DFT results

one oxygen atom introduced into the amorphous W$_{50}$Si$_{20}$N$_{30}$ structure, mean across supercells; r²SCAN (remark: not checked against measurements; a learned potential made the glass); zero-point correction to the solution energy at the most stable site (from triplet O2 gas) 0.05 eV
an extra Cl atom in amorphous W4N, mean over cells; r²SCAN (remark: not checked against measurements; a most stable site has a host atom moved to another place, and a lower one may have been missed; a learned potential made the glass); zero-point energy correction to E$_{sol}$ at the most stable site, Cl$_2$(g) reference 0.04 eV